crystal & space group & case & functional & result & expt. \\
\hline
NbWMgKO6 & F-43m & - & r2SCAN & DOS within ~0.2 eV of E_F 0.261 states/eV per atom & - \\
GST-225 (Ge2Sb2Te5) & Cm & (001) plane strained biaxially by -1% & PBE & length of lattice vector a 13.53 Å; unit cell dimension b 6.057 Å; length of lattice vector c 9.599 Å; density ρ 5.984 g/cm³; ⟨d_NN⟩ 2.853 Å; smallest first-neighbour distance of antimony 2.886 Å & unstrained Ge2Sb2Te5 (trigonal, P-3m1): density = 6.35 g/cm³ (single crystal, X-ray density) \\